DFT results

MgZnO2 (Pmc21) with Sn on 12.5% of the Mg sites (2.6×10²¹ cm⁻³) (ordered alloy, periodic array of neutral dopants, at the undoped r2SCAN lattice, no spin-orbit coupling) was studied in HSE06 on r²SCAN geometries (remark: not checked against measurements; the host is distorted throughout the cell), where its calculated mean energy of the lowest impurity band in the gap above the valence band edge equals 0.16 eV, its calculated low-energy edge of the first impurity band in the forbidden gap, referenced to the valence band edge equals 0.03 eV, its calculated top of the lowest impurity-derived gap band above Ev equals 0.24 eV, its electron filling of the lowest impurity band in the bandgap equals 100 %, its Sn-projected weight of the lowest gap impurity band equals 0.0 % and its share of the lowest impurity band in the gap residing on Sn's neighboring atoms equals 24 %.

Within LAK on r²SCAN geometries, GaN (P63mc) with Sb on 2.78% of the N sites (1.2×10²¹ cm⁻³) (periodic array of neutral dopants, at the undoped r2SCAN lattice, no spin-orbit coupling) (remark: not checked against measurements) is found to have a calculated mean energy of the lowest impurity band in the gap above the valence band edge of 0.75 eV, a calculated low-energy edge of the first impurity band in the forbidden gap, referenced to the valence band edge of 0.45 eV, a calculated top of the lowest impurity-derived gap band above Ev of 1.33 eV, an electron filling of the lowest impurity band in the bandgap of 100 %, a Sb-projected weight of the lowest gap impurity band of 38 % and a share of the lowest impurity band in the gap residing on Sb's neighboring atoms of 18 %.

Within TASK on r²SCAN geometries, Te-doped 4H-SiC (P6₃mc, 1.56% of C sites substituted, 7.6×10²⁰ cm⁻³) (q = 0 dopants repeated periodically, hexagonal site bonded to 4 Si, r2SCAN lattice constants of the undoped host, Cₛ site symmetry, spin-orbit omitted) (remark: not checked against measurements; another form is close in energy, and other methods may prefer it; the valence band edge is ill-defined) is found to have a calculated mean energy of the lowest impurity band in the gap above the valence band edge of 0.07 eV, a calculated low-energy edge of the first impurity band in the forbidden gap, referenced to the valence band edge of -0.23 eV, a calculated top of the lowest impurity-derived gap band above Ev of 0.29 eV, an electron filling of the lowest impurity band in the bandgap of 100 %, a Te-projected weight of the lowest gap impurity band of 22 % and a share of the lowest impurity band in the gap residing on Te's neighboring atoms of 5 %.